First-principles data

[TASK] Hg3ZnTe4 (I-42m): calculated bandgap energy = 0.29 eV
[r2SCAN+rVV10] (11-1) HI3 surface (P2_1/c): surface energy σ = 0.14 J m⁻²